DFT results

crystal, symmetry, system, theory, remark, magnetic moment [μB/atom]
IrF4, Fdd2, "(100) surface, 11.7 Å film", r2SCAN meta-GGA, -, 0.36
CoIn₂ (101) surface, "I4/mcm, #140", film 6.3 angstroms in thickness, GGA-PBEsol, "doubtful: the cells may differ in a second way, such as a distortion that only some of them made, so their differences needn't come from the stated change", 0.04
CoAu₅In₂, "Pm, #6", -, HISS, -, 0.24
Fe₂Pd₃Au, "P4/mmm, #123", -, HSE06 hybrid DFT, -, 1.27
Co4PtNi8, C2/m, -, HSE06 hybrid DFT, -, 1.11
NbCo2Ni, R-3m, "(0001) surface, 12.3 Å film", vdW-DF2, -, 0.23
ScHfCoZn, P4mm, "(110) surface, 4.5 Å film", r2SCAN+rVV10, -, 0.01
CrIr4, I4/m, "(001) surface, 9.4 Å film", r2SCAN meta-GGA, -, 0.43
HfMn₂P₂ (100) surface, "I4/mmm, #139", film 3.8 angstroms in thickness, GGA-PBEsol, -, 0.91
MgFeRhPt (110) surface, "F4̄3m, #216", film 8.6 angstroms in thickness, HISS, "doubtful: the cells may be in different spin or electronic states, so their differences needn't come from the stated change", 1.08
orthorhombic dysprosium aluminate, -, -, HSE06 hybrid DFT, -, 1.00
W2TiVO8, Imm2, "(010) surface, 10.1 Å film", GGA-PBEsol, doubtful, 0.08
YNiF₅ (110) surface, "C2/c, #15", film 10.1 angstroms in thickness, HSE06 hybrid DFT, not the ground state, 0.29
Ni₂PtF₈, -, "slab cut parallel to the (001) plane, film thickness ~8 Å, plane indexed on the ordered lattice", AM05, not the ground state, 0.36
Eu2MgZnAl6, C222, -, GGA-PBEsol, -, 1.39
RuCoCu, "P3̄m1, #164", -, HSE12, -, 1.09